Computed values

- amorphous SiO2 with a FeHf metal gate: r2SCAN with HSE06 band edges (remark: a learned potential made the glass; doubtful) EF − Ev at the interface 5.63 eV
- rhombohedral Ni3Se2 (10-11)/orthorhombic Ag3PS4 (100) contact: r2SCAN+rVV10 with HSE06 band edges (remark: this method failed a lab check: a barrier's change between two metals on one substrate) Ec − EF at the interface 0.818 eV, EF − Ev at the interface 1.48 eV